Calculations on the (10-11) surface of rhombohedral RhPt2Sn4 (R-3m) (10.9 Å thick film) with hybrid DFT (HSE06) (remark: doubtful) yield a mean density of states in a window of roughly ±0.2 eV centred on EF of 0.361 states/eV per atom.
With r2SCAN+D3(BJ), we obtain for neutral v_{Ag} in orthorhombic AgBiSBr2 (Cmcm) (supercell of 30 atoms) (remark: doubtful: the moment doesn't fit the electron count, so bands are partly filled on this k-mesh) a theoretical largest energy gap near the Fermi level of 0.860 eV and a theoretical E_LUMO − E_HOMO of 0.000 eV.
Calculations on triclinic Ca4Al5NiO13 (P1) (distant pair) with PBEsol+DMFT yield a largest screened d-shell local moment in the paramagnetic phase of 2.686 Bohr magnetons and a maximum equal-time d-shell moment of 2.733 Bohr magnetons.
Calculations on the (100) surface of tetragonal Ir3RhAl4 (I4/mmm) (4.2 Å thick film) with DFT (r2SCAN) yield a mean density of states in a window of roughly ±0.2 eV centred on EF of 0.648 states/eV per atom.
With SOGGA, we obtain for tetragonal Al2GeSe (I-42d) (remark: doubtful: it includes the strain energy of another functional's geometry) a formation energy per atom of -0.2 eV atom⁻¹.
Calculations on Hf substituting for Ti in Ag4TiTe4 (I-42m) (1 in 4) with DFT (r2SCAN) yield a substitutional energy of -0.4 eV.
With hybrid DFT (HSE06), we obtain for a neutral Sc vacancy in ScVAu4 (P4/mmm) (24-atom cell) a mean density of states in a window of roughly ±0.4 eV centred on EF of 0.335 states/eV per atom, a spin polarization ratio near the Fermi energy of -4.47 %, a total spin magnetic moment of the cell of 10.57 Bohr magnetons and a largest local magnetic moment (spin contribution) of 2.524 Bohr magnetons.
Calculations on the (110) surface of Pb3SnSe3Te (P4mm) (15.7 Å film) with HISS yield an ionization energy of 4.3 eV.
With r2SCAN+rVV10, we obtain for the (110) surface of CoPtCuAl5 (P4mm) (6.0 Å film) (remark: doubtful: the run may have ended in a false, metastable or unconverged electronic or spin state) a mean density of states in a window of roughly ±0.2 eV centred on EF of 0.435 states/eV per atom, a spin polarization ratio near the Fermi energy of -4.93 % and a largest local magnetic moment (spin contribution) of 1.212 Bohr magnetons.
With HISS, we obtain for the (010) surface of orthorhombic TmSeO3Cl (Pnma) (6.9 Å thick film) a theoretical band gap of 5.3 eV.
Calculations on a slab cut parallel to the (001) plane of Au3Ag4 (thickness ≈ 12 Å, Hg substituted for the outermost Ag) with hybrid DFT (HSE06) yield a theoretical band gap of 0.0 eV.
Calculations on Cu_{Mg} (site 1 of 2) in tetragonal Mg3HfZr12 (P4/mmm) (substituted fraction x = 1/6) with DFT-PBEsol yield a mean density of states in a window of roughly ±0.4 eV centred on EF of 1.098 states/eV per atom.